Ru (P6_3/mmc, no. 194), ordered alloy with Cd substituting for 1 of 16 Ru atoms, neutral Ru15Cd cell of symmetry P-6m2, in tension along [0001], other stresses relaxed / DFT (PBEsol) (remark: not checked against measurements; earlier instabilities weren't tested; the pure host has one before its peak) / ideal tensile strength σ_ideal at the first Cauchy stress maximum 32.9 GPa / engineering tensile strain at peak stress 15 % / change in ideal tensile strength relative to the pure host -30.9 %